First-principles data

With ωB97M-V//r2SCAN+rVV10, we obtain for the reaction N-H* + Ru(EtCp)(NC4H4) → N-Ru(EtCp)* + pyrrole (Ru(EtCp)(NC4H4) = (ethylcyclopentadienyl)(pyrrolyl)ruthenium) on β-Si3N4(0001) surface terminated with 6.0 OH nm⁻² and 6.0 NH nm⁻² (cell footprint 1.50 nm²) (remark: not checked against measurements; other bonds change too; the slab has a lower form) a reaction energy before product desorption, relative to the separated reactants of 0.30 eV, a reaction energy including product desorption, relative to the separated reactants of 1.09 eV and an energy cost of desorbing the volatile by-product of 0.79 eV. With ωB97M-V//r2SCAN+rVV10, we obtain for the reaction O-H* + Ru(dmpd)2 → O-Ru(dmpd)* + Hdmpd (Ru(dmpd)2 = bis(2,4-dimethylpentadienyl)ruthenium) on hydroxylated m-ZrO2(-111) with 4.5 bridging OH/nm² (cell footprint 1.33 nm²) (remark: not checked against measurements) a reaction energy before product desorption, relative to the separated reactants of -0.52 eV, a reaction energy including product desorption, relative to the separated reactants of 0.96 eV, a reaction energy between isolated reactants and isolated products, surface annealed of 0.04 eV and an energy cost of desorbing the volatile by-product of 1.48 eV. With optB88-vdW//rev-vdW-DF2, we obtain for Al(CH3CH(CH2)CH3)3I(ad) → Al(CH3CH(CH2)CH3)3(ad) + I(ad) on Al3Ti(110) (Al-terminated) (remark: this method puts whole depositions too far uphill) a reaction energy with each species adsorbed separately of -0.02 eV. Calculations on AlH(CH3)2Cl* → AlH(CH3)Cl* + CH3* on Al-terminated Al3Ta(110) with RPBE//rev-vdW-DF2 (remark: this method puts whole depositions too far uphill) yield a reaction energy with each species adsorbed separately of -0.21 eV. Calculations on the reaction O-AlMe2* + O3 → O-AlMe(CH2-OOOH)* (oxidant's insertion; following O-H* + AlMe3 → O-AlMe2* + CH4; the grafted Al is bonded to one O and one OH of the surface) on α-phase Al2O3(0001) surface after hydroxylation, with an areal density of bridging OH of 15.3 nm⁻² (cell cross-section 1.37 nm² parallel to the surface) with r2SCAN+rVV10 (remark: not checked against measurements) yield a reaction energy at the most stable site found, from separated reactants to product of -2.61 eV. With ωB97M-V//r2SCAN+rVV10 with a CCSD(T) cluster correction, we obtain for the reaction O-Mo(NMe2)3* → O-Mo(NMe2)(NMeCH2)* + HNMe2 (hydrogen transfer between ligands; following O-H* + Mo(NMe2)4 → O-Mo(NMe2)3* + HNMe2; the grafted Mo is bonded to one O of the surface) on α-cristobalite SiO2(101) with single silanols (one OH per surface Si) at 4.9 per nm² (cell cross-section 1.63 nm² parallel to the surface) (remark: not checked against measurements) a reaction energy to the adsorbed products, before desorption of 0.32 eV. With r2SCAN+rVV10, we obtain for the reaction HfCl4 → HfCl3* + Cl* at a full inhibitor layer of methanesulfonic acid (bound by MeSO3H → CH3SO3* + ½ H2; 5.7 per nm²) on bare Ru(0001) (1.57 nm² cell) (remark: not checked against measurements; a product has no bond to the surface, and might desorb; includes a rearrangement of the surface; the inhibitors move aside, over an unknown barrier) a reaction energy before product desorption, relative to the separated reactants of -0.71 eV. Calculations on Si3H8* dissociation into SiH3SiH2* + SiH3* on ScSi(010) with a mixed Sc/Si termination (c < a < b) with rev-vdW-DF2 (remark: not checked against measurements) yield a reaction energy with each species adsorbed separately of -0.55 eV. With optB88-vdW//r2SCAN+rVV10, we obtain for the reaction HfCp(NMe2)3 → C11H22HfN3* + H* (by C-H scission; HfCp(NMe2)3 = (cyclopentadienyl)tris(dimethylamido)hafnium) at a full inhibitor layer of bis(dimethylamino)dimethylsilane (bound by SiMe2(NMe2)2 → SiC4H12N* + C2H6N*; 1.3 per nm²), less one molecule per cell, on clean W(110) (cell footprint 1.48 nm²) (remark: not checked against measurements) a reaction energy before product desorption, relative to the separated reactants of -2.04 eV. With RPBE//rev-vdW-DF2, we obtain for decomposition of adsorbed CH2NH2 to adsorbed CH2 and adsorbed NH2 on Al-terminated θ-CuAl2(001) (remark: not checked against measurements) a reaction energy with each species adsorbed separately of -1.21 eV. Calculations on the reaction H2O* + O* → 2 OH* on Rh(111) with r2SCAN+rVV10//rev-vdW-DF2 (remark: not checked against measurements; the slab's lower magnetic state isn't used) yield a reaction energy with each species adsorbed separately of 0.11 eV. Calculations on the reaction SiCl2F(a) → SiClF(a) + Cl(a) on PtSi(011), Si termination, b < a < c axis convention with optB88-vdW//rev-vdW-DF2 (remark: not checked against measurements) yield a reaction energy with each species adsorbed separately of -0.29 eV.